| Compound | Symmetry | System | Functional | Remark | Ionization energy [eV] |
|---|---|---|---|---|---|
| copper indium telluride(100) surface | Pmn2<sub>1</sub> | 6.6 Å film | DFT (PBEsol) | - | 4.77 |
| lanthanum tantalate(001) surface | I4<sub>1</sub>/a | 11.5 Å film | N12-SX | - | 7.83 |
| KVCl<sub>6</sub>(110) surface | F-43m | 10.2 Å film | DFT (r2SCAN) | - | 7.57 |
| InGa2AlO6 | R-3 | (11-20) surface, 5.2 Å film | TM | - | 7.05 |
| Zr<sub>3</sub>Se<sub>4</sub>Te<sub>2</sub> | C2/m | 2D sheet, 2 layers | MS1 | - | 5.09 |
| ordered In<sub>0.8</sub>Ga<sub>0.2</sub>As(100) surface | I-4m2 | 6.4 Å film | DFT (LDA) | - | 5.03 |
| BaSn<sub>5</sub>Te<sub>6</sub>(010) surface | C2/m | 20.4 Å film | r2SCAN+SOC | - | 4.89 |
| SiAs2 | - | sheet | r2SCAN+rVV10 | - | 5.60 |
| CdZn<sub>2</sub>STe<sub>2</sub>(100) surface | Imm2 | 12.6 Å film | MGGAC | - | 5.90 |
| ZnGaSnSb3 | Imm2 | (010) surface, 8.9 Å film | HSE12+SOC | doubtful: this k-mesh is coarse for a metal | 4.90 |
| β-boron oxide(010) surface | Cmc2<sub>1</sub> | 6.9 Å film | GAM | - | 7.79 |
| silicon diphosphide | - | germanium at the phosphorus position (Ge<sub>P</sub>) (site 2 of 4) in a sheet, 1 in 32 | HISS | - | 6.29 |
| ordered Mg<sub>0.25</sub>Zn<sub>0.75</sub>Te(11-20) surface | P3m1 | 10.8 Å film | DFT (PBEsol) | - | 5.39 |
| PbVAsO<sub>6</sub>(11-20) surface | P312 | 5.0 Å film | DFT (r2SCAN) | - | 8.06 |
| Cs4PtO4 | I4/m | (100) surface, 8.5 Å film | DFT (PBEsol) | - | 1.98 |
| Ra2SrPo3 | P-3m1 | (10-10) surface, 8.7 Å film | TM | - | 4.19 |